We ran HSE06 on the Os_Hf defect in monoclinic HfO2 (P21/c) (charge +2, spin 1, about C1 symmetry, nucleus: O with 1 Os at 2.01 Å and 3 Hf at 2.19 to 2.32 Å, 2.01 Å from the atom with the most spin) and found that its ¹⁷O Fermi contact term is -3.39 MHz, its anisotropic ¹⁷O hyperfine coupling constant b (A∥ = a + 2b) is -4.14 MHz, its e²qQ/h for ¹⁷O is -5.92 MHz, its EFG asymmetry parameter η is 0.21, its local spin population from Voronoi analysis is 0.065 electrons and its atomic s spin population ρs (PAW sphere) is 0.001 electrons.